Computed values

1. Mg₂Ti₄CN in P3̄m1, trigonal: r2SCAN meta-GGA theoretical E_gap 0.00 eV